Within DFT (PBEsol), ilmenite-type MgGeO3 (R-3) (-0.5% uniaxial strain along [1-100]) is found to have an elastic strain energy of 0.256 meV/atom and a uniaxial normal stress (compression negative) of -1.446 GPa.

Within PET-OMat-S (machine-learned potential), SrMgAg2In2 (#164) (-0.5% biaxial strain in the (0001) plane) is found to have an elastic strain energy of 0.465 meV/atom and a mean in-plane stress σ_∥ (positive = tensile) of -0.542 GPa.

CoNi4Al5 (P3m1) (-1.2% biaxial strain in the (0001) plane) was studied in MACE-MPA-0 (machine-learned potential), where its elastic strain energy equals 2.796 meV/atom and its mean in-plane stress σ_∥ (positive = tensile) equals -2.987 GPa.

Within r²SCAN+D3(BJ)-ATM, KNbO3 (Pm-3m) (+0.5% uniaxial strain along [001]) is found to have an elastic strain energy of 0.397 meV/atom and a uniaxial normal stress (compression negative) of 1.984 GPa.

Pb7SnSe8 (#225) (+0.5% biaxial strain in the (001) plane) was studied in r²SCAN-L, where its elastic strain energy equals 0.561 meV/atom and its mean in-plane stress σ_∥ (positive = tensile) equals 0.647 GPa.

Within SevenNet-0 (machine-learned potential), Y6ScInN8 (#12) (+2% biaxial strain in the (001) plane) is found to have an elastic strain energy of 10.43 meV/atom and a mean in-plane stress σ_∥ (positive = tensile) of 5.772 GPa.

Within DFT (PBEsol), Ca8Co (#225) (+1.5% uniaxial strain along [110]) is found to have an elastic strain energy of 0.781 meV/atom and a uniaxial normal stress (compression negative) of 0.427 GPa.

CoNiSi4 (#59) (+1.5% biaxial strain in the (100) plane) was studied in GFN1-xTB (tight binding) (remark: doubtful: it relaxed to a cell whose proportions differ from the given one's by over 8%), where its elastic strain energy equals 3.378 meV/atom and its mean in-plane stress σ_∥ (positive = tensile) equals 2.067 GPa.

Pb7SSe5Te (#160) (+3% uniaxial strain along [0001], other dimensions held) was studied in PET-OMat-S (machine-learned potential), where its elastic strain energy equals 3.866 meV/atom and its uniaxial normal stress (compression negative) equals 1.142 GPa.

Within Tersoff (force field), Ge7Si (Cm) (+1.5% uniaxial strain along [100]) is found to have an elastic strain energy of 2.325 meV/atom and a uniaxial normal stress (compression negative) of 2.243 GPa.

Ca2Ni2O5 (#123) (+1.2% biaxial strain in the (110) plane) was studied in HSEsol, where its elastic strain energy equals 3.118 meV/atom and its mean in-plane stress σ_∥ (positive = tensile) equals 3.884 GPa.

Within SevenNet-l3i5 (machine-learned potential), Ni5Cu (#187) (-0.75% biaxial strain in the (0001) plane) is found to have an elastic strain energy of 1.403 meV/atom and a mean in-plane stress σ_∥ (positive = tensile) of -2.779 GPa.

Within SevenNet-0 (machine-learned potential), PtAuO2 (#10) (-2% uniaxial strain along [001]) is found to have an elastic strain energy of 1.674 meV/atom and a uniaxial normal stress (compression negative) of -1.657 GPa.

Within DFT-LDA, antiperovskite Ba3SnO (+3.6% biaxial strain in the (110) plane, other dimensions held) is found to have an elastic strain energy of 23.28 meV/atom and a mean in-plane stress σ_∥ (positive = tensile) of 3.346 GPa.

Rb2LiAsF6 (#225) (-2.4% uniaxial strain along [001]) was studied in r²SCAN+D3(BJ), where its elastic strain energy equals 1.802 meV/atom and its uniaxial normal stress (compression negative) equals -1.364 GPa.

Within PET-OMAD-S (machine-learned potential), Cu2CdSiSe2Te2 (Fmm2) (-2.25% biaxial strain in the (100) plane, other dimensions held) is found to have an elastic strain energy of 11.05 meV/atom and a mean in-plane stress σ_∥ (positive = tensile) of -3.367 GPa.

Ca4Bi4O8IBr3 (#8) (-0.5% biaxial strain in the (010) plane) was studied in DFT (PBEsol), where its elastic strain energy equals 0.429 meV/atom and its mean in-plane stress σ_∥ (positive = tensile) equals -0.491 GPa.

TlCuO2 (#194) (+3% biaxial strain in the (0001) plane, other dimensions held) was studied in SevenNet-l3i5 (machine-learned potential), where its elastic strain energy equals 14.21 meV/atom and its mean in-plane stress σ_∥ (positive = tensile) equals 4.464 GPa.

Within DFT-LDA, Ag2PdO2 (#71) (+2% biaxial strain in the (010) plane, other dimensions held) is found to have an elastic strain energy of 8.106 meV/atom and a mean in-plane stress σ_∥ (positive = tensile) of 4.745 GPa.

AgZnIn2 (R-3m) (+1.2% biaxial strain in the (0001) plane) was studied in PET-OMAD-S (machine-learned potential), where its elastic strain energy equals 1.280 meV/atom and its mean in-plane stress σ_∥ (positive = tensile) equals 0.842 GPa.

Within PET-OMat-S (machine-learned potential), Pd2Co3Pt2Ni (#119) (-0.75% biaxial strain in the (100) plane) is found to have an elastic strain energy of 1.074 meV/atom and a mean in-plane stress σ_∥ (positive = tensile) of -1.773 GPa.

Ta4NbMo5 (#123) (+0.75% shear strain between [100] and [001]) was studied in SevenNet-l3i5 (machine-learned potential), where its elastic strain energy equals 0.156 meV/atom and its shear stress equals 0.392 GPa.

Cd6S2Se3Te (#8) (-0.8% biaxial strain in the (001) plane) was studied in MACE-MPA-0 (machine-learned potential), where its elastic strain energy equals 0.611 meV/atom and its mean in-plane stress σ_∥ (positive = tensile) equals -0.411 GPa.

Within r2SCAN meta-GGA, In4AsPSb2 (#82) (+1.5% shear strain between [001] and [110]) is found to have an elastic strain energy of 0.772 meV/atom and a shear stress of 0.533 GPa.

ScPS4 (P-1) (-2.25% biaxial strain in the (001) plane, other dimensions held) was studied in rev-vdW-DF2, where its elastic strain energy equals 7.069 meV/atom and its mean in-plane stress σ_∥ (positive = tensile) equals -2.301 GPa.

PdInF6 (#2) (-1.2% uniaxial strain along [100]) was studied in SevenNet-0 (machine-learned potential), where its elastic strain energy equals 0.135 meV/atom and its uniaxial normal stress (compression negative) equals -0.255 GPa.

Within SOGGA11, Sn3Ge3Se5Te (P4mm) (+1.6% biaxial strain in the (001) plane) is found to have an elastic strain energy of 6.821 meV/atom and a mean in-plane stress σ_∥ (positive = tensile) of 3.012 GPa.

Sn2Ge2Si3 (#160) (+1.6% biaxial strain in the (0001) plane, other dimensions held) was studied in SevenNet-l3i5 (machine-learned potential), where its elastic strain energy equals 5.658 meV/atom and its mean in-plane stress σ_∥ (positive = tensile) equals 2.156 GPa.

Within MACE-MPA-0 (machine-learned potential), MnFeSn (#62) (-1.2% biaxial strain in the (001) plane) is found to have an elastic strain energy of 3.084 meV/atom and a mean in-plane stress σ_∥ (positive = tensile) of -2.690 GPa.

Within r²SCAN+rVV10, Sb4S3 (R-3m) (+2% biaxial strain in the (0001) plane) is found to have an elastic strain energy of 5.172 meV/atom and a mean in-plane stress σ_∥ (positive = tensile) of 1.630 GPa.

Cu2GeSe3 (#9) (+2.4% shear strain between [100] and [010]) was studied in PET-OMat-S (machine-learned potential), where its elastic strain energy equals 1.107 meV/atom and its shear stress equals 0.665 GPa.

SnBr2 (#62) (+1.5% uniaxial strain along [001]) was studied in DFT-LDA, where its elastic strain energy equals 0.198 meV/atom and its uniaxial normal stress (compression negative) equals 0.122 GPa.